{"formula": "N on Si's site with added H near the interface of nitrided SiO2 on 4H-SiC(11-20)", "case": "2.3 Å from interface 1, 4H-SiC side", "xc": "HISS", "remark": "one site in one model; shallow levels aren't counted; the passivant doesn't stay bonded at the defect; includes a wider rearrangement of the stack; its depth differs with its charge", "stable charge with the Fermi level at the VBM of 4H-SiC [e]": 2, "stable charge with the Fermi level at the CBM of 4H-SiC [e]": 0.00}